| crystal | symmetry | theory | remark | bulk over shear modulus | longitudinal sound speed [km/s] | transverse sound speed [km/s] | mean sound speed [km/s] | Debye temperature [K] | minimum lattice thermal conductivity [W/(m K)] |
|---|---|---|---|---|---|---|---|---|---|
| tetragonal TaZn$_2$Ga$_4$ | I4/mmm | r2SCAN meta-GGA | metallic, and in good metals electrons carry most of the heat | 1.64 | 4.80 | 2.78 | 3.09 | 360 | 0.88 |
| Cu4CrSe4 | I-42m | r2SCAN meta-GGA | metallic, and in good metals electrons carry most of the heat | 2.55 | 4.16 | 2.11 | 2.37 | 262 | 0.65 |
| tetragonal Sc$_2$RhAg | P4/mmm | r2SCAN meta-GGA | metallic, and in good metals electrons carry most of the heat | 4.03 | 4.62 | 1.99 | 2.25 | 255 | 0.69 |
| BaSnP2Se8 | P-3 | r²SCAN+rVV10 | - | 1.50 | 3.59 | 2.14 | 2.36 | 237 | 0.49 |
| rhombohedral Sr$_3$ErRhO$_6$ | R$\bar{3}$c | r2SCAN meta-GGA | - | 1.80 | 5.57 | 3.15 | 3.50 | 432 | 1.1 |
| tetragonal CaSF | I4/mmm | r2SCAN meta-GGA | - | 3.25 | 5.72 | 2.67 | 3.01 | 344 | 0.91 |
| Ba3CrO5 | I4/mcm | r²SCAN+U | - | 2.03 | 4.72 | 2.57 | 2.87 | 331 | 0.82 |
| orthorhombic Sr$_2$AgO$_3$ | Immm | r2SCAN meta-GGA | - | 1.94 | 5.32 | 2.94 | 3.28 | 390 | 1.0 |
| Sc4RuAl3 | P4/mmm | r2SCAN meta-GGA | metallic, and in good metals electrons carry most of the heat | 1.65 | 6.50 | 3.76 | 4.17 | 470 | 1.1 |
| monoclinic Ba$_3$Ca$_2$Au$_2$ | C2/m | r2SCAN meta-GGA | metallic, and in good metals electrons carry most of the heat | 1.99 | 2.34 | 1.28 | 1.43 | 124 | 0.23 |
| cubic MgNbIrCu | F$\bar{4}$3m | r2SCAN meta-GGA | metallic, and in good metals electrons carry most of the heat | 3.81 | 4.84 | 2.13 | 2.41 | 289 | 0.82 |
| tetragonal HfPd$_{12}$In$_3$ | P4/mmm | r2SCAN meta-GGA | metallic, and in good metals electrons carry most of the heat | 3.21 | 4.48 | 2.10 | 2.37 | 280 | 0.76 |
| orthorhombic TiCu$_2$Ga$_3$ | Cmmm | r2SCAN meta-GGA | metallic, and in good metals electrons carry most of the heat | 1.96 | 5.27 | 2.90 | 3.24 | 400 | 1.1 |
| orthorhombic Ba$_2$ZnHfS$_5$ | Cmc2$_1$ | r²SCAN+rVV10 | - | 1.87 | 4.17 | 2.33 | 2.60 | 266 | 0.58 |
| tetragonal Y$_2$RhPd$_3$Ge$_4$ | P$\bar{4}$m2 | r2SCAN meta-GGA | metallic, and in good metals electrons carry most of the heat | 3.88 | 4.65 | 2.04 | 2.30 | 261 | 0.71 |
| CoPdTeO6 | P-31c | r²SCAN+U | - | 2.09 | 6.12 | 3.31 | 3.69 | 492 | 1.4 |
| triclinic Y$_5$GaS$_9$ | P$\bar{1}$ | r²SCAN+rVV10 | - | 1.83 | 5.07 | 2.85 | 3.17 | 322 | 0.70 |
| orthorhombic Co$_4$Ni | Immm | r2SCAN meta-GGA | metallic, and in good metals electrons carry most of the heat | 2.26 | 6.08 | 3.21 | 3.59 | 484 | 1.4 |
| 2H-SnS2 | P-3m1 | r²SCAN+rVV10 | - | 1.58 | 3.88 | 2.27 | 2.52 | 263 | 0.58 |
| monoclinic CeCuS$_2$ | P2$_1$/c | r2SCAN meta-GGA | - | 1.83 | 4.81 | 2.70 | 3.01 | 329 | 0.77 |
| orthorhombic CuSc$_2$InS$_4$ | Cmcm | r2SCAN meta-GGA | - | 1.77 | 5.17 | 2.94 | 3.26 | 357 | 0.83 |
| tetragonal Ti$_5$Co$_4$Au | P4/mmm | r2SCAN meta-GGA | metallic, and in good metals electrons carry most of the heat | 2.18 | 5.65 | 3.02 | 3.37 | 416 | 1.1 |
| rhombohedral chromic sulfide | - | r2SCAN meta-GGA | - | 1.32 | 6.18 | 3.80 | 4.19 | 483 | 1.1 |
| tetragonal MgZn$_4$Ga$_4$ | I4/mmm | r2SCAN meta-GGA | metallic, and in good metals electrons carry most of the heat | 6.44 | 3.60 | 1.29 | 1.47 | 172 | 0.54 |